We ran HSE on O at an interstitial site near the interface between (001)-oriented bixbyite In2O3 and an amorphous Al2O3 overlayer (0.0 Å into the amorphous Al2O3 from interface 2, bonded to 1 Al + 1 In + 1 O at charge +2, bonded to 4 In at charge -2) (remark: one site in one model; not converged with the cell's size; this method missed its lab check) and found that its EV-referenced ε(+2/0) of bixbyite In2O3 is 1.35 eV, its transition level below conduction band of bixbyite In2O3 (+2/0) is 1.25 eV, its (+2/0) charge transition level above the a-Al2O3 VBM is 0.89 eV and its Ec − E(+2/0), amorphous Al2O3 is 4.55 eV.